| formula | symmetry | system | theory | remark | result |
|---|---|---|---|---|---|
| CdZn4S4Se | Imm2, No. 44 | - | GGA-PBEsol | - | static relative permittivity 9.6 |
| KLaSTe | R3m, No. 160 | - | GGA-PBEsol | - | Debye temperature from elastic constants 218.2 K |
| LiZrPtGa | F-43m, No. 216 | biaxial ε_∥ = +3%, (001) plane | DD-PBE0 | - | calculated band gap 1.48 eV |
| HgZnS2 | Pna2_1, No. 33 | - | GGA-PBEsol | without LO-TO splitting | highest Γ-point phonon frequency 322 cm⁻¹ |
| Sc4La3BiO12 | P1, No. 1 | biaxial ε_∥ = -2%, (001) plane | HSE | - | calculated band gap 4.61 eV |
| Li3OI | Pm-3m, No. 221 | - | HSE | - | calculated band gap 5.35 eV |
| Cs2Ga2SeTe3 | C2, No. 5 | - | SevenNet-l3i5 (machine-learned potential) | without LO-TO splitting | highest Γ-point phonon frequency 212 cm⁻¹ |
| CaNi4O8 | R-3m, No. 166 | - | SevenNet-l3i5 (machine-learned potential) | - | lowest zone-centre optic mode frequency (negative when imaginary) 117.8 cm⁻¹ |
| LaAgAu3In | R3m, No. 160 | - | r²SCAN | - | V/N 21.2 Å3/atom |
| InGaSe2 | P3m1, No. 156 | under 2 GPa pressure | DFT-LDA | without LO-TO splitting | highest Γ-point phonon frequency 282 cm⁻¹ |
| Be2SnZn2Te5 | Imm2, No. 44 | - | PET-OMat-S+D3(BJ) (machine-learned potential) | - | V/N 27.5 Å3/atom |
| Zn3HgW2O8 | P1, No. 1 | uniaxial strain ∥ [001]: -2.4% | r²SCAN | - | static relative permittivity 19.9 |
| CaAl2Se4 | I422, No. 97 | - | r2SCAN+D3(BJ)-ATM | - | electron effective mass 0.41 m0 |
| NbZrTa2Si2 | I4mm, No. 107 | - | PBEsol+DMFT | - | maximum long-time d-shell magnetic moment in the paramagnetic phase 0.066 Bohr magnetons; maximum equal-time d-shell moment 1.731 Bohr magnetons; quasiparticle mass renormalisation 1.028 |
| Nb3VSi2C2 | P3m1 | - | SevenNet-0 (machine-learned potential) | - | lowest zone-centre optic mode frequency (negative when imaginary) 78.65 cm⁻¹ |
| zirconium(IV) molybdate (ZrMo2O8) | Pmn2_1, No. 31 | uniaxial strain ∥ [001]: -2% | r²SCAN | - | calculated band gap 3.60 eV |